Task: estimate the ωB97M-V/SMD//B3LYP-D4 with no outer waters and a literature proton hydration energy result for the aqueous acid–base equilibrium [As(H3SiO4)(OH)2] ⇌ H⁺ + [As(H2SiO4)(OH)2]⁻ (ligand, in any protonation state: silicate) (remark: this method missed its lab check; the method's mean absolute error on like measurements is 4.1 log units).
Answer: dissociation constant (pKa, 25 °C) 10.6 and standard Gibbs energy of reaction (ΔrG°) at 25 °C 60.5 kJ/mol

Task: estimate the HSE06 hybrid DFT result for interstitial O in amorphous Ga-Zn oxide (Ga:Zn = 1:1) (at a site where it rests at charge 0 as a peroxide ion, with O bonded to Ga at 1.93 Å, Zn at 2.02 Å, and O bonded to Zn at 1.96 Å, Zn at 1.96 Å) (remark: a learned potential made the glass; not checked against measurements, and a related check on crystals missed; a single hole may be bound too weakly; one site in one model; may include the glass's own relaxation).
Answer: trap depth Ec − Et (0/-) 1.23 eV, trap depth Ec − Et (-/2-) 1.62 eV, acceptor ionization energy (0/-) 1.91 eV and trap level Et − Ev (-/2-) 1.52 eV

Task: estimate the r2SCAN meta-GGA result for one N atom replacing one O atom in amorphous In-Zn oxide (In:Zn atomic ratio 1:2) (at an O site originally bonded to Zn at 2.00 Å, In at 2.08 Å, Zn at 2.09 Å, In at 2.09 Å) (remark: a learned potential made the glass; not checked against measurements, and a related check on crystals missed; the RPA puts such levels lower in energy; one site in one model; may include the glass's own relaxation; a lower form of another sort isn't counted).
Answer: trap depth Ec − Et (+/-) 0.03 eV

Q: What does DFT-LDA give for a bilayer of PtSSe (S-Pt-Se from the bottom) in AbC AcB stacking (sites lettered from the bottom, anions in capitals) (remark: not checked against measurements)?
A: The valence band maximum with respect to the top-surface vacuum level is -4.926 eV and the conduction band minimum relative to the top vacuum level is -4.367 eV.

Q: What does optB88-vdW on rev-vdW-DF2 geometries give for an ordered monolayer of the thiol C11H25NS (R-SH → RS* + ½ H2, R = 11-aminoundecyl) on clean (110) facet of NiAl (remark: this kind of calculation missed its lab check)?
A: The packing density with the lower energy per molecule (3.46 vs. 4.33) is 3.46 molecules/nm².

Task: estimate the DD-PBE0 on HSE06 geometries result for Mn on Al's site in α-Al2O3 (space group R-3c) (charge -1, spin 5/2, about C3 symmetry).
Answer: integrated spin density summed over all Al sites 0.01 electrons, integrated spin density summed over all Mn sites 4.60 electrons and integrated spin density summed over all O sites 0.39 electrons

Q: What does r²SCAN on r²SCAN+rVV10 geometries give for the reaction Si-CH3 + CH3OH → Si-OCH3 + CH4 of one molecule with one Si-CH3 bond in p-OSG (SiCOH) with 2 CH3 per 3 Si (cell composition Si27C18O45H54) (at one 1.84 Å bond picked for a low transition state, with the attacked Si bonded to 3 O and 1 C, and the leaving C to 3 H and 1 Si at angles of 110°, 111° and 111° to the bond) (remark: the same calculation in r2SCAN+rVV10 missed its lab check on reaction energies; the glass is a bond-switching model)?
A: The reaction energy (relative to the gas-phase molecule and pristine glass, by-product in the gas phase, negative if exothermic) is -1.22 eV.

Q: What does PBEsol on r²SCAN+rVV10 geometries give for a short-circuited metal-ferroelectric-metal capacitor with (001)-oriented Pca21 Hf0.5Zr0.5O2 and RuAl(110) electrodes (8 cation planes thick, ordered alloy, CsCl-type RuAl strained to fit the film, abrupt single-domain model, polarization counted from cubic fluorite, with 1 O removed for each outermost cation at its top interface) (remark: not checked against measurements)?
A: The energy difference between the two polarisation directions (upward minus downward) is 0.42 J m⁻².

Q: What does PBEsol on r²SCAN geometries give for a Ni_Si center in Pd2Si (space group P-62m, No. 189) (the lowest of the inequivalent sites) (remark: not checked against measurements)?
A: The solution energy of Ni relative to bulk Ni and bulk Si is 2.55 eV.

Task: estimate the r²SCAN on HSE06 geometries result for Ca on Hf's site next to interstitial H in monoclinic HfO2 (space group P21/c) (charge 0, spin 1/2, about C1 symmetry, nucleus: O with 3 Hf at 2.10 to 2.15 Å and 1 O at 2.31 Å, 2.31 Å from the atom with the most spin) (remark: this charge is never the stable one; in a test radical the isotropic part was over 25% off the all-electron value).
Answer: ¹⁷O isotropic hyperfine coupling constant -66.0 MHz and anisotropic part b of the ¹⁷O hyperfine interaction (A∥ = a_iso + 2b) -54.1 MHz

Q: What does HSE06-D3(BJ)//r²SCAN+rVV10 give for the etch step (*O)2SiF2 + HF(g) + HF(g) → (*O)SiF3 + *OH + HF(g) (HF breaking the Si-O back bond, with a second HF as the proton's relay; once the site has reacted with 1 HF) on (10-10) α-quartz SiO2 bearing 7.6 vicinal OH groups per nm² (1.31 nm² cell) (remark: r2SCAN+rVV10 missed its lab check on barriers; a higher saddle may lie on the way)?
A: The activation energy from the adsorbed state is 1.95 eV, the transition-state energy minus the sum of the isolated reactant energies is 0.72 eV and the Ea,rev (from adsorbed products) is 0.84 eV.

Task: estimate the RPBE result for Mg substituting for Rh at the Σ5 (310)[001] symmetric tilt grain boundary in RhAl with the CsCl structure (one solute atom per 0.84 nm²) (remark: not checked against measurements).
Answer: minimum segregation energy over all sites, relative to a substitutional site in bulk RhAl (negative if bound) -1.57 eV

Q: What does r2SCAN meta-GGA give for Si impurity at the Sigma 11 (332) symmetric tilt boundary about [1-10] in fcc Cu (substituting for Cu 1.4 Å from the boundary plane, one solute atom per 1.20 nm²) (remark: this method missed its lab check)?
A: The solute binding energy relative to a substitutional site in bulk Cu, negative if bound is -0.08 eV.

Task: estimate the optB86b-vdW on r²SCAN geometries result for K dissolved in RuAl (space group Pm-3m, No. 221) (rich limits set by the pure elements or spontaneous vacancies, ignoring other compounds) (remark: the same calculation in r2SCAN missed its lab check; this route is in doubt).
Answer: Ru-rich equilibrium activation enthalpy of diffusion via V_Al, with its most stable site as the zero of energy 5.31 eV and equilibrium activation energy Q for diffusion via Al vacancies in the Al-rich limit, measured from its lowest-energy site 9.09 eV

Task: estimate the r²SCAN+rVV10 result for the band of the antisymmetric C-H stretch of CH3 bonded to Si (6 modes per cell) at the reacting site after the step SiHMe3 → SiMe3* + H* on uncovered (111) face of iridium (1.0 nm² cell) (remark: not checked against measurements; the product may have lower forms).
Answer: infrared intensity per cell for polarization perpendicular to the surface 28 km/mol

Q: What does ωB97X-V give for the post-reaction complex of the ligand exchange MoH2Cl3 + AlH3 → MoH3Cl2 + AlH2Cl in the gas phase (doublet)?
A: The molybdenum–chlorine distance for the bond that the reaction cleaves is 4.38 Å, the Mayer bond index of the Mo-Cl bond that the reaction cleaves is 0.00, the aluminum–hydrogen distance for the bond that the reaction cleaves is 2.95 Å, the Mayer bond index of the Al-H bond that the reaction cleaves is 0.00, the Mo–H distance (bond formed in the reaction) is 1.65 Å and the Mayer bond order for the molybdenum–hydrogen bond established in the course of the reaction is 0.93.